At the r2SCAN level, H_i in a-InGaZnO4 (average of (2 In, 1 Ga, 1 Zn)-coordinated O sites) (remark: a learned potential made the glass; not checked against measurements) shows an energy relative to the average O site (charge +1) of 0.19 eV.
According to r2SCAN, oxygen vacancy (V_O) in amorphous indium gallium zinc oxide with In:Ga:Zn = 1:2:1 (average of O sites with first-shell composition In2Ga2) (remark: a learned potential made the glass; not checked against measurements) has an energy relative to the average O site (charge +2) of -0.25 eV.
According to r2SCAN, oxygen vacancy (V_O) in amorphous indium gallium zinc oxide with In:Ga:Zn = 2:1:2 (average of O sites with first-shell composition In2Zn2) (remark: a learned potential made the glass; not checked against measurements) has an energy relative to the average O site (charge +2) of -0.03 eV.
According to r2SCAN, oxygen vacancy (V_O) in amorphous indium gallium zinc oxide with In:Ga:Zn = 1:1:2 (average of O sites with first-shell composition In1Ga2) (remark: a learned potential made the glass; not checked against measurements) has an energy relative to the average O site (charge +2) of 0.31 eV.
At the r2SCAN level, interstitial H in amorphous In-Zn-O with an In/Zn atomic ratio of 5/1 (average of O sites with first-shell composition In3Zn1) (remark: a learned potential made the glass; not checked against measurements) shows an energy relative to the average O site (charge +1) of 0.02 eV.
At the r2SCAN level, oxygen vacancy (V_O) in amorphous indium gallium zinc oxide with In:Ga:Zn = 3:1:2 (average of (1 In, 1 Ga, 2 Zn)-coordinated O sites) (remark: a learned potential made the glass; not checked against measurements) shows an energy relative to the average O site (charge +2) of -0.06 eV.
At the r2SCAN level, oxygen vacancy (V_O) in amorphous indium gallium zinc oxide with In:Ga:Zn = 2:3:1 (average of O sites with first-shell composition In3Zn1) (remark: a learned potential made the glass; not checked against measurements) shows an energy relative to the average O site (charge +2) of 0.09 eV.